DFT results

harmonic transition-state theory on r2SCAN+rVV10//rev-vdW-DF2 predicts that the surface step SiClI2(ads) → SiI2(ads) + Cl(ads) on CsCl-structured RuSi(110) with mixed Ru/Si termination (remark: the same calculation in rev-vdW-DF2 missed its lab check on barriers; the saddle is mainly another motion than the bond's breaking) has a log10 k_fwd (s⁻¹) at 200 °C of 1.0, a log10 k_fwd (s⁻¹) at 300 °C of 3.1, a log10 k_fwd (s⁻¹) at 400 °C of 4.6 and a 300 °C reverse rate constant per site at unit coverages, log10(k/s⁻¹) of 11.3.
r2SCAN+rVV10 gives SiBr4 adsorbed on bare anatase TiO2(101) (coverage 0.86 per nm², intact) (remark: not checked against measurements; at best metastable, as a reacted form is lower in r2SCAN+rVV10) an E_slab+ads − E_slab − E_ads,free of -1.13 eV.
scalar-relativistic r2SCAN gives an isolated pair of neutral Zr and Tc atoms (lowest electronic state found, classical scattering by the repulsive part of the potential, Tc striking Zr at rest, by laboratory energy) (remark: not checked against measurements) a nuclear stopping cross section per target atom at a projectile energy of 207 eV of 453 eV Å², a nuclear stopping cross section per target atom at a projectile energy of 622 eV of 923 eV Å², a nuclear stopping cross section per target atom at a projectile energy of 2073 eV of 1780 eV Å² and a nuclear stopping cross section per target atom at a projectile energy of 6220 eV of 2810 eV Å².
rev-vdW-DF2//r2SCAN+rVV10 predicts that the etch step *NbF3 + *F → NbF4(g) (the Nb is an adatom, and takes F from the terrace) on Nb(110) with 3.3 F/nm² on the terrace (simulation cell with a 1.23 nm² cross-section parallel to the surface) (remark: not checked against measurements; the initial surface has a lower form) has an E_rxn to the adsorbed product (lowest-energy configuration found) of -0.19 eV.
binary-encounter-Bethe (BEB) theory on Hartree-Fock orbitals with an ωB97M-V threshold gives gaseous SiH2(NEt2)2 (name: bis(diethylamino)silane (BDEAS)) (remark: not checked against measurements) a total electron ionization cross section at 8 eV of 0.0134 Å², a total electron ionization cross section at 10 eV of 0.432 Å², a total electron ionization cross section at 12 eV of 1.03 Å², a total electron ionization cross section at 15 eV of 3.15 Å², a total electron ionization cross section at 20 eV of 9.39 Å² and a total electron ionization cross section at 30 eV of 19.0 Å².
r2SCAN+rVV10 with PBEsol's Born charges and ε∞ gives the 8-formula-unit perovskite SrHfO3 cell containing 1 Y in place of Hf and 1 H on interstitial sites (lowest-energy config. found, stress = 0, SG P1, pseudocubic a ≤ b ≤ c, single domain, 0 K, const. strain) (remark: this method missed its lab check) a lowest principal static k-value of 23.8, a middle eigenvalue of ε_static of 27.8 and a max. principal static k-value of 35.7.
r2SCAN+rVV10//rev-vdW-DF2 predicts that SiCl3N(CH3)2 adsorbed on Si-terminated C49-TiSi2(021) (axes a < c < b) (remark: the same calculation in rev-vdW-DF2 missed its lab check) has a chemisorption or physisorption energy (negative if bound) of -0.70 eV and a ΔE_form against gas-phase CH4, NH3, SiH4, HCl and H2 of -1.70 eV.
r2SCAN predicts that W at the Σ13(431)[-111] symmetric tilt GB in bcc Mo (Mo-site substitution, solute areal density 3.95 nm⁻²) (remark: the solute's site lies off the boundary plane) has a minimum W-Mo distance of 2.66 Å, a minimum W-W internuclear distance of 2.73 Å, a Bader charge on the tungsten solute of -0.15 e and a change in grain boundary normal expansion with respect to the clean boundary of 0.00 Å.
PBE0-D3(BJ)/SMD//B3LYP-D4 predicts that the attack of aqueous HF on SiH(GeH3)2–H (molecular model of SiGe) with Si–H bond rupture (3 extra explicit H2O, [etchant] = 1 M, associative pathway) (remark: this method missed its lab check; in ωB97M-V/SMD it lies below a neighboring minimum, so is no barrier from that side) has a Gibbs energy change at 25 °C on going from the separated reactants to transition state 1 (Si-F formation accompanied by 2 H transfers) of 71.2 kJ mol⁻¹.
transition-state theory on rev-vdW-DF2//r2SCAN+rVV10 gives H2O adsorbed on a full inhibitor layer of benzotriazole (bound by benzotriazole + OH* → C6H4N3* + H2O; 2.1 per nm²) on amorphous SiO2 with 4.1 OH per nm² (1.45 nm² cell, gas at 10 Pa) (remark: r2SCAN+rVV10 missed its lab check on layers' densities and losses; one patch of a glass that a learned potential made; the slab has a lower form) a log10 θ_eq of the intact molecule at 250 °C, neglecting reactions of -6.7.
RPBE on rescaled rev-vdW-DF2 geometries gives a single O-for-Ni substitution 4.0 Å under the mixed Ni–Si termination of NiSi(111) (cell edges b₀ < a₀ < c₀, O sits off the site in the optimized structure) (remark: the same calculation in rev-vdW-DF2 missed its lab check on pure metals; a whole plane shifted sideways, so it may depend on the slab's size) an energy of substituting oxygen from gaseous H2O less H2 for nickel, with the removed atom going to ferromagnetic solid nickel of 2.46 eV.
PBE0-D3(BJ) on r2SCAN+rVV10 geometries gives the reaction Si-H + HBr → Si-Br + H2 of one molecule with one Si-H bond in hydrogenated amorphous silicon nitride (SiN:H) with 20% H (modelled as Si44N62H26) (at one 1.48 Å bond picked for a low product, with the attacked Si bonded to 1 H and 3 N, and the leaving H to 1 Si) (remark: the glass is a bond-switching model) a computed zone-centre energy gap of the cell prior to the molecule's arrival of 5.20 eV, a computed E_g (supercell, Γ, pre-reaction complex) of 5.19 eV, a computed E_g (Γ point, TS) of 4.50 eV and a computed Γ–Γ gap of the periodic cell in the product configuration of 5.10 eV.
ωB97M-V//ωB97X-D3(BJ) predicts that the gas-phase dissociation Cu(acac)(OH2)⁺ → Cu(OH2)⁺ + acac (acac: acetylacetonato) (remark: not checked against measurements; the double hybrid and the other functionals disagree; a structure keeps a stray imaginary mode) has a dissociation energy D_0 of 3.28 eV.
B2GP-PLYP-D3(BJ)//ωB97X-D3(BJ) predicts that gaseous GeF3Br (name: bromotrifluorogermane) has an ionization energy without geometry relaxation of 12.29 eV.
r2SCAN+rVV10 predicts that one Cr atom on a free-standing pristine WS2 monolayer with the trigonal prismatic 1H structure (remark: this method missed its lab check) has an E_bind at the most favourable binding site, free-atom reference, positive when bound of 1.04 eV, an energy at the penetration transition state, referenced to the free atom of 2.60 eV, an energy change on moving one Cr atom from the bulk to its most stable site of 2.71 eV and a saddle-point energy for Cr permeation through the sheet, relative to bulk Cr of 6.35 eV.
r2SCAN predicts that an O atom (bonded to 2 Ga and 1 Zn; 3.09 Å from the defect) at an O vacancy holding one H (charge -1; as H on metal; the missing O was bonded to 1 In, 1 Ga and 2 Zn; nearest metals Ga at 1.9 Å, Zn at 2.0 Å, In at 2.2 Å, Zn at 2.7 Å and Ga at 3.5 Å) in amorphous InGaZnO4 of low density (5.53 g/cm³) (remark: not checked against measurements; a learned potential made the glass; it may ionize in a larger cell; metals trap two of the electrons, and in HSE06 such forms are almost never as stable as charge +1; without the cell's charged background, about 0.2 eV higher per unit of positive charge; with the core hole its sign may differ) has an initial-state chemical shift of the O 1s binding energy from its mean in the defect-free film of 0.20 eV and an initial-state O 1s core-level binding energy shift relative to the same atom in the defect-free structure of 0.07 eV.